Simulation summary

* (100) ordered In$_{0.5}$Al$_{0.5}$P$_{0.5}$As$_{0.5}$ surface in No. 31, 10.2 Å film: r2SCAN+rVV10 (remark: doubtful: it includes the strain energy of another functional's geometry) γ$_{surf}$ 0.90 J m-2
* (110) Co1 Pd1 Ti2 surface in No. 123, 9.9 Å film: LDA (remark: doubtful: it includes the strain energy of another functional's geometry) γ$_{surf}$ 2.13 J m-2
* (110) In2 Ir1 Rh1 surface in No. 225, 6.8 Å film: HSE06 (remark: doubtful: it includes the strain energy of another functional's geometry) γ$_{surf}$ 1.31 J m-2
* (100) Ag1 La1 Se3 Sr1 surface in No. 11, 15.3 Å film: r2SCAN γ$_{surf}$ 0.73 J m-2
* CaNiPN in P4/nmm, (100) surface, 9.0 Å film: HSE06 (remark: doubtful: it includes the strain energy of another functional's geometry) γ$_{surf}$ 1.29 J m-2
* (110) Hf2 Mo1 Ru1 surface in No. 123, 4.6 Å film: PET-OMat-S (machine-learned potential) γ$_{surf}$ 1.91 J m-2
* LaCoSb2 in P4/nmm, (101) surface, 11.9 Å film: WC (remark: doubtful: it includes the strain energy of another functional's geometry) γ$_{surf}$ 0.95 J m-2
* (010) Ag1 Bi2 F1 O3 surface in No. 11, 3.5 Å film: r2SCAN+D4 γ$_{surf}$ 0.44 J m-2
* (11-20) C2 Ga2 Mo3 Ti1 surface in No. 156, 4.5 Å film: r2SCAN γ$_{surf}$ 2.40 J m-2
* Ca3Al2O6 in I4/mmm, (101) surface, 10.8 Å film: WC (remark: doubtful: it includes the strain energy of another functional's geometry) γ$_{surf}$ 1.08 J m-2
* (010) Ag3 Au1 surface in No. 12, 4.3 Å film: r2SCAN γ$_{surf}$ 1.08 J m-2
* (100) ordered HgS$_{0.4}$Se$_{0.4}$Te$_{0.2}$ surface in No. 119, 8.7 Å film: PBEsol γ$_{surf}$ 0.18 J m-2
* (101) Mo2 Ta3 W1 surface in No. 123, 9.1 Å film: PBEsol γ$_{surf}$ 3.47 J m-2
* YbMgSn in P-62m, (10-10) surface, 19.5 Å film: MS2 (remark: doubtful: it includes the strain energy of another functional's geometry) γ$_{surf}$ 1.08 J m-2
* (110) In3 Zr5 surface in No. 69, 7.6 Å film: PBEsol γ$_{surf}$ 1.49 J m-2
* (110) Nb1 Ru4 Ti3 surface in No. 123, 8.7 Å film: r2SCAN γ$_{surf}$ 2.59 J m-2